First-principles data

crystal; space group; case; theory; result
As2GaIn; P3m1, #156; under biaxial strain of +1.5% in the (11-20) plane; DFT (LDA); "E_strained − E_unstrained 4.402 meV per atom; half-trace of the in-plane stress tensor (compression negative) 1.913 GPa"
GaN (gallium nitride); -; under biaxial strain of -1.5% in the (11-20) plane; PBE+D3; "E_strained − E_unstrained 6.187 meV per atom; half-trace of the in-plane stress tensor (compression negative) -5.553 GPa"
Li2NbO6Ta; R3, #146; +1% [0001] uniaxial strain; PET-OMAD-S (machine-learned potential); "E_strained − E_unstrained 0.691 meV per atom; uniaxial stress σ (positive in tension) 2.070 GPa"
CsCl-type nickel monoaluminide; -; +1.2% [001] uniaxial strain; EAM (force field); "E_strained − E_unstrained 0.311 meV per atom; uniaxial stress σ (positive in tension) 0.723 GPa"